Simulation summary

PBEsol run on alpha-cristobalite SiO2 (101) surface carrying 4.9 × 10¹⁴ single silanols/cm², band of the Si-O stretch of OH bonded to Si (mixed with the bend of OH bonded to Si; motion of the slab's own bonds; 6 modes per cell) at the reacting site before the step O-H* + Mo(NtBu)2(NMe2)2 → O-Mo(NtBu)2(NMe2)* + HNMe2, 1.6 nm² cell (remark: not checked against measurements) finished: infrared band strength per cell for out-of-plane polarisation = 390 km/mol